formula; symmetry; theory; result
cubic LiTcO4; Fd-3m; DFT-PBEsol; volume per atom 13 Å^3/atom
Rb6OSe2; Fm-3m; HSE06+D3; net magnetic moment μ 0.0 μB/atom